DFT results

Within G0W0 from r2SCAN, tetragonal Ag$_{2}$CdGeTe$_{4}$ [I$\bar{4}$, no. 82] is found to have a computed direct–fundamental quasiparticle gap difference (G₀W₀, electron–hole interaction neglected) of 0.00 eV. anti-Ruddlesden–Popper Ca$_{4}$Bi$_{2}$O was studied in r2SCAN+rVV10, where its shear elastic modulus equals 35 GPa and its modulus of elasticity in tension equals 85 GPa. ScMg3Au2 [Pmc21] was studied in r2SCAN, where its heat of formation equals -0.58 eV per atom. Experiment gives CaSiO3 (C2/c) a formation enthalpy of -1627.6 kJ/mol (pseudowollastonite, 298.15 K). two-layer pseudowollastonite (CaSiO3) [C2/c] was studied in r2SCAN, where its heat of formation equals -3.26 eV per atom. the cubic HfZn (110) surface [Pm$\bar{3}$m, no. 221] was studied in r2SCAN+rVV10, where its surface formation energy equals 2.20 J m⁻². The (201) surface of B20 MnSi [P213] was studied in r2SCAN+rVV10, where its surface formation energy equals 2.17 J m⁻². rhombohedral Zr$_{3}$TaCo$_{8}$ [R3m, no. 160] was studied in r2SCAN, where its cell volume per atom equals 13.7 Å³/atom. Within Meep, on r2SCAN, Sc3Al [P63/mmc] (gap: HSE06) is found to have a two-pitch best-focus delta of the mask of 8.6 nm and an image contrast of the mask's dense lines of 93.2 %. Within an independent-particle absorption spectrum (r2SCAN, shifted to HSE06's gap), tetragonal Tl$_{2}$SeBr$_{4}$ [I4/mmm, no. 139] (gap: HSE06, wavelength: 589, thickness: 500) is found to have a computed absorption onset relative to the band gap of 0.99 eV, an optical constant n at 589 nm of 2.39 and a double refraction for 589 nm light of 0.504. tetragonal Zn$_{2}$PbSiAs$_{4}$ [I$\bar{4}$, no. 82] was studied in r2SCAN, where its net magnetic moment μ equals 0.00 μ_B/atom. Mg2VBr6 [C2/m] was studied in r2SCAN+U+rVV10, where its site magnetic moment (max.) equals 2.58 μ_B, its saturation magnetization equals 0.00 T and its min(E$_{non}$-FM) − E$_{FM}$ equals -6 meV per magnetic atom. Within r2SCAN, tetragonal Y$_{2}$SiTe [I4$_{1}$/amd, no. 141] is found to have a heat of formation of -1.25 eV per atom. C12A7 electride (Ca$_{6}$Al$_{7}$O$_{16}$) was studied in r2SCAN, with independent particles, where its imaginary part of the film's refractive index at 193 nm equals 0.10 and its real part of the film's complex refractive index at 193 nm equals 1.80. cubic Ba$_{6}$ZrO$_{8}$ [Fm$\bar{3}$m, no. 225] was studied in Boltzmann equation in r2SCAN, where its off-diagonal fraction κ$_{OD}$/κ$_{L}$ at 300 K (BTE, r2SCAN) equals 21.29 %, its ratio of κ$_{L}$ in the most conductive direction to that in the least conductive at 300 K (Boltzmann transport, r²SCAN) equals 1.00, its lattice thermal conductivity along the least conductive direction at 300 K (r2SCAN) equals 1.80 W/m·K, its average frequency-normalised phonon linewidth at 300 K (Boltzmann transport, r2SCAN) equals 6.32 % and its average lattice thermal conductivity at 300 K from the Boltzmann transport equation with r2SCAN equals 1.80 W/m·K. Within Boltzmann equation in PET-OMat, on a structure that the potential relaxed and DFT didn't, monoclinic Y$_{5}$Pt$_{2}$O$_{12}$ [C2/m, no. 12] (temperature: 300) is found to have an average phonon linewidth as a percentage of frequency at 300 K from a BTE calculation with a machine learning potential (MLP) of 1.91 %, a fractional contribution of the wave-like channel to κ$_{ph}$ at T = 300 K from the BTE using a machine-learning potential (MLP) of 5.44 %, a 4ph share of the total scattering rate of heat-carrying phonons at 300 K (phonon BTE with an ML potential) of 3.2 % and a MFP below which phonons contribute 50% of κ$_{lat}$ at 300 K (ML potential, BTE) of 49.1 nm. monoclinic Ag$_{2}$CdSiS$_{4}$ [Pc, no. 7] was studied in r2SCAN+rVV10, where its heat of formation equals -0.57 eV per atom.